Calculated properties

r2SCAN+rVV10 predicts that MoF₆ adsorbed on the clean Ti(0001) surface (coverage 0.84 per nm², intact) (remark: the slab's magnetism is unchecked; the slab's magnetism is probably much exaggerated; at best metastable, as a reacted form is lower in r2SCAN+rVV10; a bond of the surface opens) has a work function change on adsorption of 0.91 eV and a magnitude of the adsorbate's Hirshfeld spin moment of 3.19 μB.

r2SCAN+rVV10 predicts that ethanethiol adsorbed on clean Al(111) (coverage 0.91 per nm², intact) has a work function change on adsorption of -0.78 eV.

r2SCAN+rVV10 gives Si₂H₆ adsorbed on Ru(0001) precovered with 1 ML H in fcc hollows (coverage 0.99 per nm², intact) a work function change on adsorption of -0.03 eV.